Simulation summary

K2Ce2MgSe6 [C2/m]; HSE; calculated band gap 2.04 eV
CdInSnCl<sub>5</sub> [#15]; r²SCAN+rVV10; calculated band gap 2.97 eV